formula & symmetry & expt. & method & remark & result \\
\hline
10H-zinc sulphide & - & ZnS (phase not stated): electronic permittivity = 5.2, refractive index = 2.356 (Ag-activated); ZnS (wurtzite, P63mc): size of the birefringence = 0.02 & HSE06 & - & electronic contribution to the dielectric constant 5.13; n 2.27; double refraction 0.005; normal-incidence reflectivity from ε_∞ 0.150; electronic dipole polarizability 5.42 Å³ per formula unit \\
BaCaMnTe3 & Cmcm & - & HSE06 & - & electronic contribution to the dielectric constant 6.17; n 2.48; double refraction 0.066; normal-incidence reflectivity from ε_∞ 0.182; electronic dipole polarizability 30.2 Å³ per formula unit \\
Ca1 Mg1 S8 Sc4 & R3m, No. 160 & - & HSE06 & - & electronic contribution to the dielectric constant 5.15; n 2.27; double refraction 0.092; normal-incidence reflectivity from ε_∞ 0.151; electronic dipole polarizability 44.4 Å³ per formula unit \\
O6 Sn2 Zr1 & P-31m, No. 162 & - & HSE06 & - & electronic contribution to the dielectric constant 4.10; n 2.02; double refraction 0.062; normal-incidence reflectivity from ε_∞ 0.115; electronic dipole polarizability 13.3 Å³ per formula unit \\
HgCd3Te4 & P-43m & - & r²SCAN and r²SCAN+rVV10 & - & electronic contribution to the dielectric constant 8.77; ionic dielectric constant 4.43; n 2.96; double refraction 0.000; normal-incidence reflectivity from ε_∞ 0.245; electronic dipole polarizability 47.7 Å³ per formula unit \\
Hf1 S1 Se1 & P3m1, No. 156 & Hf1 S1 Se1 (CdI2 type, P-3m1): electronic permittivity = 9.8 (in the basal plane, 298 K, infrared reflectance) & HSE06 & - & electronic contribution to the dielectric constant 7.87; n 2.80; double refraction 0.819; normal-incidence reflectivity from ε_∞ 0.225; electronic dipole polarizability 11.9 Å³ per formula unit \\
Na2MoO3(SeO3) & P213 & - & r²SCAN & - & electronic contribution to the dielectric constant 3.11; ionic dielectric constant 5.62; n 1.76; double refraction 0.000; normal-incidence reflectivity from ε_∞ 0.076; electronic dipole polarizability 14.3 Å³ per formula unit \\
silver zinc phosphate (AgZnPO4) & P21/c, No. 14 & - & r²SCAN & - & electronic contribution to the dielectric constant 2.95; ionic dielectric constant 3.91; n 1.72; double refraction 0.010; normal-incidence reflectivity from ε_∞ 0.070; electronic dipole polarizability 9.25 Å³ per formula unit \\
Ba1 O5 Sr4 & C2/m, No. 12 & - & r²SCAN & - & electronic contribution to the dielectric constant 3.61; ionic dielectric constant 17.8; n 1.90; double refraction 0.002; normal-incidence reflectivity from ε_∞ 0.096; electronic dipole polarizability 20.0 Å³ per formula unit \\
Tl2PbCu(NO2)6 & Fmmm & - & HSE06 & - & electronic contribution to the dielectric constant 3.43; n 1.85; double refraction 0.087; normal-incidence reflectivity from ε_∞ 0.089; electronic dipole polarizability 32.7 Å³ per formula unit \\
AgScZrSe4 & Imma & - & HSE06 & - & electronic contribution to the dielectric constant 8.44; n 2.90; double refraction 0.124; normal-incidence reflectivity from ε_∞ 0.238; electronic dipole polarizability 29.7 Å³ per formula unit \\
Ge2 O6 Ti1 & C2/c, No. 15 & - & HSE06 & - & electronic contribution to the dielectric constant 3.48; n 1.86; double refraction 0.089; normal-incidence reflectivity from ε_∞ 0.091; electronic dipole polarizability 12.5 Å³ per formula unit \\
O12 Sn1 Ta1 V3 & R3c, No. 161 & - & HSE06 & - & electronic contribution to the dielectric constant 3.51; n 1.87; double refraction 0.049; normal-incidence reflectivity from ε_∞ 0.093; electronic dipole polarizability 31.3 Å³ per formula unit \\
ZnAlF5·2H2O & Imma & - & r²SCAN & - & electronic contribution to the dielectric constant 2.10; ionic dielectric constant 5.05; n 1.45; double refraction 0.040; normal-incidence reflectivity from ε_∞ 0.034; electronic dipole polarizability 7.71 Å³ per formula unit \\
F4 Mg1 Sn1 & P-1, No. 2 & - & HSE06 & - & electronic contribution to the dielectric constant 2.82; n 1.68; double refraction 0.126; normal-incidence reflectivity from ε_∞ 0.064; electronic dipole polarizability 7.22 Å³ per formula unit \\
Cs1 H1 O5 Si2 & Pnma, No. 62 & - & r²SCAN & has imaginary modes & electronic contribution to the dielectric constant 2.34; n 1.53; double refraction 0.034; normal-incidence reflectivity from ε_∞ 0.044; electronic dipole polarizability 10.5 Å³ per formula unit; highest infrared-active longitudinal optical mode frequency 1403 cm^-1 \\
PtP2O7 & P21/c & - & r²SCAN & - & electronic contribution to the dielectric constant 3.86; ionic dielectric constant 2.38; n 1.97; double refraction 0.177; normal-incidence reflectivity from ε_∞ 0.106; electronic dipole polarizability 14.2 Å³ per formula unit \\
pyrochlore lutetium pyrogermanate & - & - & HSE06 & - & electronic contribution to the dielectric constant 3.88; n 1.97; double refraction 0.000; normal-incidence reflectivity from ε_∞ 0.107; electronic dipole polarizability 13.8 Å³ per formula unit \\
Ge1 In2 N4 Zn1 & I-42m, No. 121 & - & HSE06 & - & electronic contribution to the dielectric constant 6.07; n 2.46; double refraction 0.013; normal-incidence reflectivity from ε_∞ 0.179; electronic dipole polarizability 16.1 Å³ per formula unit \\
Sr2YFe3O8 & P4/mmm & - & r²SCAN+U and HSE06 & - & electronic contribution to the dielectric constant 4.66; ionic dielectric constant 16.6; n 2.16; double refraction 0.041; normal-incidence reflectivity from ε_∞ 0.135; electronic dipole polarizability 22.9 Å³ per formula unit \\
La1 O8 Sb2 Y1 & I-4, No. 82 & - & HSE06 & - & electronic contribution to the dielectric constant 3.85; n 1.96; double refraction 0.029; normal-incidence reflectivity from ε_∞ 0.106; electronic dipole polarizability 18.8 Å³ per formula unit \\
Ag1 As1 O4 & C2/c, No. 15 & - & HSE06 & - & electronic contribution to the dielectric constant 4.28; n 2.07; double refraction 0.316; normal-incidence reflectivity from ε_∞ 0.121; electronic dipole polarizability 11.2 Å³ per formula unit \\
HgZnO2 & R-3m & - & r²SCAN & - & electronic contribution to the dielectric constant 6.13; ionic dielectric constant 4.98; n 2.48; double refraction 0.375; normal-incidence reflectivity from ε_∞ 0.180; electronic dipole polarizability 8.10 Å³ per formula unit \\
Nd3UO6Cl3 & P63/m & - & HSE06 & - & electronic contribution to the dielectric constant 4.40; n 2.10; double refraction 0.044; normal-incidence reflectivity from ε_∞ 0.125; electronic dipole polarizability 27.0 Å³ per formula unit \\
Ca1 O8 V4 & Cm, No. 8 & - & HSE06 & - & electronic contribution to the dielectric constant 6.44; n 2.54; double refraction 0.398; normal-incidence reflectivity from ε_∞ 0.189; electronic dipole polarizability 22.4 Å³ per formula unit \\
lithium ditungstate (Li2W2O7) & P-1, No. 2 & - & r²SCAN & - & electronic contribution to the dielectric constant 3.48; ionic dielectric constant 5.87; n 1.86; double refraction 0.204; normal-incidence reflectivity from ε_∞ 0.091; electronic dipole polarizability 14.7 Å³ per formula unit \\
Ag1 F12 Rh2 & P-1, No. 2 & - & PBEsol+U & - & electronic contribution to the dielectric constant 4.44; ionic dielectric constant 1.51; n 2.11; double refraction 0.700; normal-incidence reflectivity from ε_∞ 0.127; electronic dipole polarizability 29.3 Å³ per formula unit \\
F6 Mo1 Sc1 & Fm-3m, No. 225 & - & r²SCAN+U and HSE06 & has imaginary modes & electronic contribution to the dielectric constant 2.18; n 1.48; double refraction 0.000; normal-incidence reflectivity from ε_∞ 0.037; electronic dipole polarizability 9.08 Å³ per formula unit; highest infrared-active longitudinal optical mode frequency 670 cm^-1 \\
Br3 Gd5 O10 Se2 & C2/m, No. 12 & - & HSE06 & - & electronic contribution to the dielectric constant 3.79; n 1.95; double refraction 0.111; normal-incidence reflectivity from ε_∞ 0.103; electronic dipole polarizability 39.9 Å³ per formula unit \\
TiTa3(PO4)6 & P1 & - & HSE06 & - & electronic contribution to the dielectric constant 2.94; n 1.71; double refraction 0.028; normal-incidence reflectivity from ε_∞ 0.069; electronic dipole polarizability 45.4 Å³ per formula unit \\
Ba1 Ca1 O3 Pd1 & C2/m, No. 12 & - & HSE06 & - & electronic contribution to the dielectric constant 4.82; n 2.20; double refraction 0.239; normal-incidence reflectivity from ε_∞ 0.140; electronic dipole polarizability 12.2 Å³ per formula unit \\
Mg3ZnO4 & Cmmm & - & HSE06 & - & electronic contribution to the dielectric constant 3.28; n 1.81; double refraction 0.005; normal-incidence reflectivity from ε_∞ 0.083; electronic dipole polarizability 7.74 Å³ per formula unit \\